DFT results

[r2SCAN meta-GGA] CaC2-type cerium dicarbide (110) surface, 15.7 Å film: work function Φ = 2.48 eV; vs observed: CeC2 (I4/mmm): work function 2.49 eV